Calculated properties

| Formula | Space group | Method | First-neighbor distance r(Pt–Pt) [angstrom] | Closest Pt–Cu contact distance [angstrom] | First-neighbor distance r(Pd–Pd) [angstrom] |
|---|---|---|---|---|---|
| Pd3Pt7Cu2 intermetallic | P2/m | DFT (r2SCAN) | 2.49 | 2.54 | 2.71 |